Simulation summary

P substituting for Se (next to 3 Ti) in MoTiSe2Te2 (space group P3m1) (1 in 8) was studied in rev-vdW-DF2, where its average DOS within approximately ±0.4 eV of the Fermi level equals 0.412 states/eV per atom.

Ta2NbVO10 (space group Pm) was studied in r2SCAN (remark: doubtful), where its electron effective mass equals 0.93 m_e.

Within PBEsol, an Au-for-Ni substitution (16-fold site) in AuBe5-type HfNi5 (1 in 20) (remark: doubtful) is found to have an average DOS within approximately ±0.4 eV of the Fermi level of 0.978 states/eV per atom.

Within PET-OMat-S (machine-learned potential), the Mg2Cu2SnSb (100) surface (space group Pmn21) (8.7 Å film) is found to have an E_surf of 0.81 J/m².